Simulation summary

When a neutral vacancy on the Al sublattice (V_Al) (site 3 of 5) in monoclinic Al8 Co1 Ti3 (P2/m) (supercell size: 24 atoms) is calculated with HSE06 hybrid DFT, the density of electronic states g(E) within roughly 0.4 eV on either side of the Fermi level is 0.390 states/eV per atom.
We ran DFT (PBEsol) on Al on the Ni site (Al_Ni) (6-fold site) in hexagonal Ni5 Sc1 (P6/mmm) (10% Al-doped) and found that its density of electronic states g(E) within roughly 0.4 eV on either side of the Fermi level is 1.026 states/eV per atom, its highest spin moment of any atom is 0.000 μB and its near-E_F spin polarization is -3.84 %.
When trigonal Al6 Co1 Cu2 Ir1 (P3m1) is calculated with BLYP, the density of electronic states g(E) within roughly 0.4 eV on either side of the Fermi level is 0.277 states/eV per atom.
We ran optPBE-vdW on orthorhombic As1 Ni2 Y5 (Fmmm) and found that its density of electronic states g(E) within roughly 0.4 eV on either side of the Fermi level is 0.930 states/eV per atom.
When Cd on the Mg site (Cd_Mg) in tetragonal Mg2 Pd5 Y1 (I4/mmm) (1/8 substitution) is calculated with r2SCAN meta-GGA, the density of electronic states g(E) within roughly 0.4 eV on either side of the Fermi level is 0.321 states/eV per atom.
We ran DFT (PBEsol) on orthorhombic Mg1 Ru6 V5 (Immm) and found that its density of electronic states g(E) within roughly 0.4 eV on either side of the Fermi level is 1.108 states/eV per atom, its Hill-averaged shear modulus G_H is 108.2 GPa, its Young's modulus E in the Hill approximation is 284.0 GPa, its ν (Hill average) is 0.312, its polycrystalline longitudinal sound velocity is 6.548 km/s and its v_t (polycrystal) is 3.419 km/s.
When Pb on the vanadium site (Pb_V) in C15 TaV2 (Fd-3m) (1/16 substitution) is calculated with DFT (PBEsol), the density of electronic states g(E) within roughly 0.4 eV on either side of the Fermi level is 0.909 states/eV per atom.
We ran DFT (PBEsol) on Mg on the Au site (Mg_Au) in rhombohedral Au1 Ni2 Sn4 (R-3m) (1/4 substitution) and found that its density of electronic states g(E) within roughly 0.4 eV on either side of the Fermi level is 0.379 states/eV per atom.